r2SCAN run on YMgO (#64) finished: shear elastic modulus = 22.3 GPa, modulus of elasticity = 59.3 GPa, Poisson's ratio (μ) = 0.33, crystallographic density Dx = 3.41 g/cm3, bulk modulus of elasticity = 57.1 GPa, universal anisotropy index A^U = 5.0
r2SCAN run on NiPt2Sn4 (C2/m) finished: shear elastic modulus = 33.1 GPa, modulus of elasticity = 89.1 GPa, Poisson's ratio (μ) = 0.35, crystallographic density Dx = 10.6 g/cm3, bulk modulus of elasticity = 95.3 GPa, universal anisotropy index A^U = 3.1
r2SCAN run on YAgAl4Ge2 (#166) finished: shear elastic modulus = 50.8 GPa, modulus of elasticity = 127 GPa, Poisson's ratio (μ) = 0.25, crystallographic density Dx = 4.71 g/cm3, bulk modulus of elasticity = 85.2 GPa, universal anisotropy index A^U = 0.28
r2SCAN run on Y2CF (#10) finished: shear elastic modulus = 55.2 GPa, modulus of elasticity = 139 GPa, Poisson's ratio (μ) = 0.26, crystallographic density Dx = 4.80 g/cm3, bulk modulus of elasticity = 95.1 GPa, universal anisotropy index A^U = 0.26